Calculated properties

Compound & Space group & System & Functional & Remark & Result \\
\hline
reaction Ru(CH2CHCHCH2)(PhEt)(g) + 16 CH3CH(CH3)OH(g) → Ru(s) + 16 CH3C(CH3)O(g) + 12 CH4(g) & - & PhEt: ethylbenzene & optB88-vdW//rev-vdW-DF2 & this method missed its lab check, putting depositions too far uphill & electronic energy of reaction -1.97 eV; reaction free energy at 200 °C with each gas at 1 bar -12.57 eV; reaction free energy at 300 °C with each gas at 1 bar -14.44 eV; reaction free energy at 400 °C with each gas at 1 bar -16.31 eV \\
(110)-oriented ruthenium aluminide surface & Pm-3m & unreconstructed surface & DFT-PBEsol & not checked against measurements & E_surf 2.5 J m⁻² \\
gold & Fm-3m & substitutional Mg impurity (Mg_Au) & DFT-r2SCAN & the same calculation in PBEsol missed its lab check & defect relaxation volume -0.9 Å^3; biaxial strain coefficient of the formation energy, (111) plane, tensile strain positive 5 meV/%; dE_f/dε (uniaxial stress ∥ [100], tensile ε > 0) 1 meV/% \\
amorphous In-Ga-Zn oxide (In:Ga:Zn = 4:2:3) & - & H atom (neighbours Zn at 1.70 Å (which has 3 O), Zn at 1.71 Å (3 O); nearest O at 2.70 and 2.88 Å) at an O vacancy holding one H (charge +1; as H on metal; the missing O was bonded to 1 In, 1 Ga and 2 Zn; nearest metals Zn at 1.8 Å, Zn at 2.1 Å, In at 2.5 Å, Ga at 2.9 Å and Zn at 3.4 Å) & HSE06 on r2SCAN geometries & such values missed their lab check, which had only other elements; a learned potential made the glass & ²H NMR quadrupolar coupling parameter C_Q 0.082 MHz; EFG asymmetry parameter η 0.05 \\
La-doped HfO2/SiO2 on Si(001) & - & O atom (bonded to 1 Si at 1.61 Å and 2 La at 2.37 to 2.44 Å; 0.2 Å into the amorphous HfO2 from the SiO2/HfO2 interface nearest the channel's upper face) in a stack & r2SCAN ΔSCF on HSE06 geometries & atoms' shifts narrowly missed their lab check; one small model of the interface; includes this model's interface dipole & O 1s photoelectron peak shift in binding energy, zeroed at the mean line within the amorphous SiO2 film on the channel's upper side -1.70 eV \\
amorphous HfO2 with 6.7 OH per nm² & - & trichloro(cyclopentadienyl)hafnium adsorbed, 1.19 nm² cell & r2SCAN+rVV10 & one patch of a glass that a learned potential made & difference in cell dipole moment, after minus before adsorption (positive if its positive end points outward) -0.19 e Å; ΔE_ZPE of adsorption 0.06 eV; molar entropy of adsorption (harmonic) at 250 °C and 1 bar -217 J/(mol K) \\
loss of one H atom from adsorbed NH3 to the W(110) surface, leaving NH2* and H* & - & - & optB88-vdW//rev-vdW-DF2 & not checked against measurements & reaction energy with each species adsorbed separately -0.84 eV \\
unimolecular decomposition of C2HF3(g) to C2F3(g) and H(g) & - & parent molecule: trifluoroethylene & B2GP-PLYP-D3(BJ)//ωB97X-D3(BJ) & not checked against measurements & bond strength (BDE, 0 K) 4.98 eV \\
gas-phase formation of MoO2(NH2NH)Cl and HCl from MoO2Cl2 and N2H4 by protonolysis & - & - & transition-state theory with Eckart tunneling on PW6B95-D3(BJ)//ωB97X-D3(BJ) & the same calculation in ωB97M-V missed its lab check on rates & log10 of the high-pressure-limit rate constant (cm³ molecule⁻¹ s⁻¹) at 100 °C -18.4; log10 of the high-pressure-limit rate constant (cm³ molecule⁻¹ s⁻¹) at 200 °C -17.6; log10 of the high-pressure-limit rate constant (cm³ molecule⁻¹ s⁻¹) at 300 °C -17.1; log10 of the high-pressure-limit rate constant (cm³ molecule⁻¹ s⁻¹) at 400 °C -16.8 \\
Si(110) with each topmost Si atom capped by a single H & - & band of the Si-H stretch of SiH bonded to three Si (12 modes per cell), cell covering 1.3 square nanometres & r2SCAN+rVV10 & not checked against measurements; this method's intensities are noisy on Si and Ge, and weak ones by twofold or more & surface-normal component of the infrared intensity per cell 110 km/mol \\
cubic Sc2O3 & Ia-3 & Cu migration by the interstitial mechanism, path: the lowest for long-range travel, charge +1 & DFT-r2SCAN & not checked against measurements & diffusion barrier 0.17 eV \\
aqueous cleavage of the Si-H bond of Si(NH2)3-H (a cluster model of hydrogen-rich nitride or polysilazane) by water & - & alt. to lowest path found, associative mechanism, pure H₂O, 3 additional explicit H₂O & ωB97M-V/SMD//B3LYP-D4 & this method missed its lab check & overall free-energy barrier ΔG‡ (25 °C, largest climb from the reactants or any earlier minimum) 98.2 kJ/mol \\
a-TiO2 & - & reaction Ti-O + NH3 → Ti-NH2 + H-O of one molecule with one Ti-O bond, bond selected as typical, Ti–O distance 1.92 Å, first shell of 6 O for the attacked Ti and 3 Ti for the leaving O, Ti–O–Ti angles involving the bond 97°, 155° & PBE0-D3(BJ) on r2SCAN+rVV10 geometries & the same calculation in r2SCAN+rVV10 missed its lab check on reaction energies; a learned potential made the glass; other bonds change too; the search is unsure in glasses with a metal; the attacked bond doesn't fully break & ΔE_r with respect to the isolated gas molecule and the empty glass host (exothermic if < 0) 1.05 eV \\
adsorbed CHOH on a molybdenum (110) surface already covered with 1.7 ethylbenzene molecules per square nanometer & - & 1.75 nm² cell, PhEt: ethylbenzene & rev-vdW-DF2 & the search may have missed a lower arrangement of the layer & d(C_ads–Mo_surf), shortest 2.14 Å; d(O_ads–Mo_surf), shortest 2.33 Å; r(C–H) within the adsorbate 1.14 Å; r(C–O) within the adsorbate 1.48 Å; r(O–H) within the adsorbate 0.98 Å \\
gas-phase reaction cyclo[CH(SiCl3)CHCHCHCH] → cyclo[C(SiCl3)CHCHCHCH] + H & - & - & optB88-vdW//PBE0-D3(BJ) & not checked against measurements & molar reaction enthalpy at 298 K 339.6 kJ/mol \\
amorphous InGaZnO4 (cooled at 3 K/ps) & - & Zn atom (neighbours O at 1.95, 2.01, 2.06, 2.09 and 2.13 Å; nearest metal Ga at 2.97 Å; 4.4 Å from the defect) at interstitial H (charge 0; as H on metal; nearest metals Zn at 1.7 Å, Ga at 2.1 Å, Zn at 2.8 Å, Ga at 3.2 Å and In at 3.4 Å) & HSE06 on r2SCAN geometries & a learned potential made the glass; the isotropic part lacks core polarization; this form is never the stable one in HSE06 & ⁶⁷Zn isotropic hf coupling -1.2 MHz; principal ⁶⁷Zn HFCC (smallest in magnitude) 0.1 MHz; intermediate-magnitude ⁶⁷Zn A-tensor principal component -1.7 MHz; principal ⁶⁷Zn HFCC (largest in magnitude) -1.9 MHz \\
gas-phase dissociative ionization e⁻ + TMDSO → (CH3)2SiHOSiH(CH2)CH3⁺ (rearranged) + H + 2 e⁻ & - & parent molecule: 1,1,3,3-tetramethyldisiloxane & CCSD(T)//ωB97X-D3(BJ) & not checked against measurements & thermochemical threshold at 0 K 9.90 eV \\
Hf0.5Zr0.5O2 (polar orthorhombic Pca2₁) doped with Gd on 6.25% of the cation sublattice and charge-balanced by vacancies on 1.56% of O sites & - & in-plane lattice fixed to the polar phase's (111) plane at -1% biaxial strain, most stable orientation of this phase, one Hf15Zr15Gd2O63 special quasirandom structure & r2SCAN+rVV10 & - & effective coordination number of O 3.4; average length of bonds to O 2.134 Å \\
m-zirconium dioxide & - & C–vacancy defect pair (C_O–V_O), charge -1, spin 1/2, on the O site with 4 Zr at a mean 2.21 Å and the O site with 3 Zr at a mean 2.09 Å, about C1 symmetry, nucleus: O with 3 Zr at 2.05 to 2.16 Å, 3.6 Å from the atom with the most spin & DFT-HSE06 & - & p-projected spin magnetization within the atom's PAW sphere 0.010 electrons \\
amorphous In-Ga oxide (In:Ga = 1:1) & - & O atom (bonded to 4 In; to 3 In without the defect; 2.62 Å from the defect) at interstitial H (charge -1; as H on metal; nearest metals Ga at 1.7 Å, In at 2.0 Å, In at 2.7 Å, Ga at 3.0 Å and In at 3.6 Å) & DFT-r2SCAN & such values missed their lab check; a learned potential made the glass; usually not the lowest form at this charge & ¹⁷O quadrupolar coupling constant C_Q -2.24 MHz; EFG asymmetry parameter η 0.54 \\
α-PbO2-structured TiO2 with 1 Zn replacing Ti and 1 vacant O site for every 12 formula units & - & lowest-energy configuration found, zero stress & DFT-PBEsol & the same calculation in r2SCAN+rVV10 missed its lab check; these methods wrongly put other TiO2 phases below rutile; the α-PbO2-type cell's phonons weren't tested & relative energy (rutile = 0) 3.0 meV per formula unit \\
gas-phase reaction SiEt(OMe)3 → Si(OMe)3 + Et & - & - & a collision-limit estimate on CCSD(T)//PBE0-D3(BJ) & not checked against measurements & log10(k∞,max/s⁻¹) at 200 °C -23.0; log10(k∞,max/s⁻¹) at 300 °C -15.5; log10(k∞,max/s⁻¹) at 400 °C -10.3 \\
beta-Ga2O3 & C2/m & Ti on Ga's site, in its lowest form at each charge & DFT-HSE06 & not checked against measurements & (+/0) level relative to the valence band maximum 3.51 eV; pressure coefficient of ε(+1/0) − E_V 15 meV/GPa; d[E_C − ε(+1/0)]/dP 31 meV/GPa \\
amorphous Si3N4 with 4.3 NH2 and 4.3 NH per nm² & - & reaction N-H* + MoCl5 → N-MoCl4* + HCl at a full inhibitor layer of 2,2,6,6-tetramethyl-3,5-heptanedione (enol) (bound by Hthd + NH2* → C11H19O2* + NH3; 1.7 per nm²), less one molecule per cell,, 1.16 nm² cell & rev-vdW-DF2//r2SCAN+rVV10 & not checked against measurements; an unconfirmed saddle; its edge-sharing tetrahedra may be unusually reactive; one patch of a glass that a learned potential made; the reference layer relaxed to a lower form; the slab has a lower form & apparent activation energy relative to the separated reactants -0.84 eV; TS energy on the inhibited surface relative to that on the uninhibited surface, each at its best site 0.00 eV \\
Al(N(CH3)3) adsorbed on Cu(111) & - & - & r2SCAN+rVV10//rev-vdW-DF2 & the same calculation in rev-vdW-DF2 missed its lab check & energy of formation from Al(s), CH4(g), NH3(g) and H2(g) 1.80 eV \\
TaNiGe & Pnma & after r2SCAN structural relaxation, unit cell with b < a < c & DFT-PBEsol & - & ballistic-limit conductance per cross-sectional area, current crossing the (001) plane 0.337 ×10¹⁵ S/m²; ballistic-limit conductance per cross-sectional area, current crossing the (100) plane 0.485 ×10¹⁵ S/m²; ballistic-limit conductance per cross-sectional area, current crossing the (010) plane 0.355 ×10¹⁵ S/m²; ballistic-limit conductance per cross-sectional area, current crossing the (110) plane 0.368 ×10¹⁵ S/m²; ballistic-limit conductance per cross-sectional area, current crossing the (101) plane 0.436 ×10¹⁵ S/m²; ballistic-limit conductance per cross-sectional area, current crossing the (011) plane 0.354 ×10¹⁵ S/m² \\
an adlayer of Cp on Si-terminated TaSi2(10-12) & - & 2.04 nm² cell & RPBE//rev-vdW-DF2 & not checked against measurements; the surface itself rearranges & average formation energy per adsorbate with respect to CH4 and H2 gases, 5.4 adsorbates/nm² 7.72 eV \\
reaction HCl* → Cl* + H* on Si-terminated CoSi2(111) precovered with 8.1 Cl per nm² & - & 1.12 nm² of surface per periodic cell & harmonic transition-state theory on optB88-vdW//rev-vdW-DF2 & the same calculation in rev-vdW-DF2 missed its lab check on clean surfaces' barriers; the surface itself rearranges; the barrier may be too high, as the path starts above the reactants' lowest state & log10 of the rate constant of the forward reaction in s⁻¹ at 200 °C -8.6; log10 of the rate constant of the forward reaction in s⁻¹ at 300 °C -5.3; log10 of the rate constant of the forward reaction in s⁻¹ at 400 °C -2.9; log10(k_rev/s⁻¹) at 300 °C, per site at unit coverages 2.7 \\
reaction IrF3Cl(g) + e⁻ → IrF3(g) + Cl⁻(g) & - & - & CCSD(T)//ωB97X-D3(BJ) & not checked against measurements & thermochemical threshold at 0 K -0.69 eV \\
gas-phase reaction GaH2(OEt) → GaH2(OH) + C2H4 & - & - & PBE0-D3(BJ) & not checked against measurements & enthalpy change of the reaction at 298 K 65.9 kJ/mol; ΔrS(298 K, 1 bar) 145 J/(mol K) \\
α-quartz SiO2(0001) with 9.7 geminal silanols per nm² & - & ordered monolayer of the aminosilane C15H35NOSi (O-H* + R-SiMe2(NMe2) → O-SiMe2R* + HNMe2, R = 11-hydroxyundecyl), 2.44 molecules per nm², 2 per cell & BEEF-vdW on rev-vdW-DF2 geometries & this kind of calculation missed its lab check; such changes were mostly too negative & coating-induced vacuum level shift without band bending -1.25 eV \\
gaseous WF5 & - & - & ωB97M-V//ωB97X-D3(BJ) & - & ground-state multiplicity 2 \\